Calculated properties

According to ωB97M-V with measured sublimation enthalpies and rev-vdW-DF2's formation energy of the solid, the reaction 2 CoCp(CO)2(g) + 9 AlH3(N(CH3)3)(g) → Co2Al9(s) + 2 CpH(g) + 9 N(CH3)3(g) + 4 CO(g) + 25/2 H2(g) (remark: this method missed its lab check) has a reaction enthalpy at 298 K of -2.32 eV.

According to ωB97M(2) with measured sublimation enthalpies and rev-vdW-DF2's formation energy of the solid, the reaction Ni(dmap)2(g) + 4 SiH2I2(g) → NiSi2(s) + 2 CH3N(CH3)CH2C(CH3)O(g) + 2 SiI4(g) + 5 H2(g) (dmap: 1-dimethylamino-2-propoxide) (remark: the same calculation in ωB97M-V missed its lab check) has a reaction enthalpy at 298 K of 0.26 eV.

According to ωB97M-V with measured sublimation enthalpies, MoO2F2(g) + 3 H2(g) → Mo(s) + 2 H2O(g) + 2 HF(g) (remark: this method missed its lab check) has a reaction enthalpy at 298 K of -1.18 eV.

According to ωB97M-V with measured sublimation enthalpies, the reaction Ru(MeCp)2(g) + 12 O2(g) → Ru(s) + 12 CO2(g) + 7 H2(g) (remark: this method missed its lab check) has a reaction enthalpy at 298 K of -49.42 eV.

According to ωB97M(2) with measured sublimation enthalpies and rev-vdW-DF2's formation energy of the solid, the reaction 1/2 Co2(CO)8(g) + 2 SiH4(g) → CoSi2(s) + 4 CO(g) + 4 H2(g) (remark: the same calculation in ωB97M-V missed its lab check) has a reaction enthalpy at 298 K of 2.45 eV.

At the CCSD(T) with measured sublimation enthalpies and rev-vdW-DF2's formation energy of the solid level, the reaction RuCp2(g) + Al(C2H5)3(g) → RuAl(s) + 2 CpH(g) + 3 C2H4(g) + 1/2 H2(g) shows a reaction enthalpy at 298 K of 1.51 eV.

According to ωB97M-V with measured sublimation enthalpies, the reaction IrCp(CO)2(g) + 5/2 N2H4(g) → Ir(s) + 5 HCN(g) + 2 CO(g) + 5 H2(g) (remark: this method missed its lab check) has a reaction enthalpy at 298 K of 4.39 eV.

According to ωB97M(2) with measured sublimation enthalpies and rev-vdW-DF2's formation energy of the solid, the reaction 2 RuCl4(g) + 7/3 Si3H8(g) → Ru2Si3(s) + 4 SiCl2(g) + 28/3 H2(g) (remark: the same calculation in ωB97M-V missed its lab check) has a reaction enthalpy at 298 K of -9.74 eV.